{"compound": "RaSi4O9", "space_group": "P-6c2, no. 188", "method": "DFT (r2SCAN)", "net magnetic moment μ [μ_B/atom]": 0.00}
{"compound": "Hf7Se", "space_group": "Fm-3m", "method": "DFT (r2SCAN)", "net magnetic moment μ [μ_B/atom]": 0.00}